Computed values

CCSD(T)//ωB97X-D3(BJ) run on the gas-phase dissociative electron attachment e⁻ + tBuOH → CH3C(CH2)(CH3)OH + H⁻, parent molecule: tert-butanol (remark: not checked against measurements) finished: thermochemical threshold energy at 0 K = 3.63 eV
r2SCAN-D4//ωB97X-D3(BJ) run on reaction MnO2(g) + e⁻ → MnO⁻(g) + O(g) (remark: not checked against measurements) finished: thermochemical threshold energy at 0 K = 3.59 eV
B2GP-PLYP-D3(BJ)//ωB97X-D3(BJ) run on AsFBr⁺ + F + 2e⁻ channel in electron ionization of gaseous AsF2Br (remark: not checked against measurements) finished: thermochemical threshold energy at 0 K = 13.28 eV
ωB97M-V//ωB97X-D3(BJ) run on gas-phase dissociative ionization e⁻ + GaH2Me → GaHMe + H⁺ + 2 e⁻ (remark: not checked against measurements) finished: thermochemical threshold energy at 0 K = 16.86 eV
CCSD(T)//ωB97X-D3(BJ) run on gas-phase dissociative ionization e⁻ + GeHMe2 → GeHMe⁺ + CH3 + 2 e⁻ (remark: not checked against measurements) finished: thermochemical threshold energy at 0 K = 10.57 eV
ωB97M-V//ωB97X-D3(BJ) run on loss of H⁻ from SiH(NH2)2 on gas-phase electron attachment to leave neutral Si(NH2)2 (remark: not checked against measurements) finished: thermochemical threshold energy at 0 K = 0.80 eV
r2SCAN-D4//ωB97X-D3(BJ) run on gas-phase ion-pair formation e⁻ + TiCpF3 → TiF3⁻ + Cp⁺ + e⁻ (remark: not checked against measurements) finished: thermochemical threshold energy at 0 K = 10.61 eV
PBE0-D3(BJ)//ωB97X-D3(BJ) run on gas-phase ion-pair formation e⁻ + Zn(SiMe3) → Zn⁺ + SiMe3⁻ + e⁻ (remark: not checked against measurements) finished: thermochemical threshold energy at 0 K = 9.22 eV
r2SCAN-D4//ωB97X-D3(BJ) run on the gas-phase dissociative ionization e⁻ + NHBr2 → NHBr⁺ + Br + 2 e⁻ (remark: not checked against measurements; a ground state's spin is unsure) finished: thermochemical threshold energy at 0 K = 11.62 eV
CCSD(T)//ωB97X-D3(BJ) run on LuH2⁺ + H + 2e⁻ channel in electron ionization of gaseous LuH3 (remark: not checked against measurements) finished: thermochemical threshold energy at 0 K = 9.47 eV
CCSD(T)//ωB97X-D3(BJ) run on process SiClBr2I(g) + e⁻ → SiClBr2(g) + I⁺(g) + 2e⁻ (remark: not checked against measurements) finished: thermochemical threshold energy at 0 K = 13.22 eV
ωB97M-V//ωB97X-D3(BJ) run on the gas-phase ion-pair formation e⁻ + GeH2(OMe) → GeH2⁻ + OCH3⁺ (rearranged) + e⁻ (remark: not checked against measurements) finished: thermochemical threshold energy at 0 K = 8.68 eV
CCSD(T)//ωB97X-D3(BJ) run on process GeH2(OH)2(g) + e⁻ → GeH(OH)2(g) + H⁺(g) + 2e⁻ (remark: not checked against measurements) finished: thermochemical threshold energy at 0 K = 17.17 eV
B2GP-PLYP-D3(BJ)//ωB97X-D3(BJ) run on reaction ZrCl3(NH2)(g) + e⁻ → ZrCl3(g) + NH2⁻(g) (remark: not checked against measurements) finished: thermochemical threshold energy at 0 K = 3.63 eV
CCSD(T)//ωB97X-D3(BJ) run on gas-phase dissociative electron attachment e⁻ + AlMe2(OH) → AlMe2⁻ + OH (remark: not checked against measurements) finished: thermochemical threshold energy at 0 K = 4.68 eV
ωB97M-V//ωB97X-D3(BJ) run on gas-phase dissociative electron attachment e⁻ + InH(NMe2)2 → InH(NMe2) + NMe2⁻ (remark: not checked against measurements) finished: thermochemical threshold energy at 0 K = 2.04 eV
CCSD(T)//ωB97X-D3(BJ) run on process NiBr(NH2)(g) + e⁻ → Ni(NH2)(g) + Br⁺(g) + 2e⁻ (remark: not checked against measurements; spin-contaminated) finished: thermochemical threshold energy at 0 K = 15.29 eV
CCSD(T)//ωB97X-D3(BJ) run on loss of Cl⁻ from YOCl on gas-phase electron attachment to leave neutral YO (remark: not checked against measurements) finished: thermochemical threshold energy at 0 K = 1.10 eV
PBE0-D3(BJ)//ωB97X-D3(BJ) run on the gas-phase dissociative electron attachment e⁻ + Mo(allyl)(CO)2 → Mo(allyl)(CO)⁻ + CO (remark: not checked against measurements; a ground state's spin is unsure) finished: thermochemical threshold energy at 0 K = 1.00 eV
r2SCAN-D4//ωB97X-D3(BJ) run on gas-phase dissociative electron attachment e⁻ + Se(NMe2)(OH) → Se(OH) + NMe2⁻ (remark: not checked against measurements) finished: thermochemical threshold energy at 0 K = 1.67 eV
PBE0-D3(BJ)//ωB97X-D3(BJ) run on gas-phase dissociative ionization e⁻ + AlH2(OSiMe3) → AlH(OSiMe3) + H⁺ + 2 e⁻ (remark: not checked against measurements) finished: thermochemical threshold energy at 0 K = 17.00 eV
ωB97M-V//ωB97X-D3(BJ) run on gas-phase negative-ion formation process TiBr + e⁻ → Br + Ti⁻ (remark: not checked against measurements; includes a large, rough spin-orbit shift) finished: thermochemical threshold energy at 0 K = 3.55 eV
r2SCAN-D4//ωB97X-D3(BJ) run on gas-phase dissociative electron attachment e⁻ + AlMe2(OMe) → AlMe(OMe)⁻ + CH3 (remark: not checked against measurements) finished: thermochemical threshold energy at 0 K = 2.30 eV
ωB97M-V//ωB97X-D3(BJ) run on the gas-phase dissociative ionization e⁻ + SiCl4(PMe3) → SiCl4⁺ + PMe3 + 2 e⁻ (remark: not checked against measurements) finished: thermochemical threshold energy at 0 K = 11.52 eV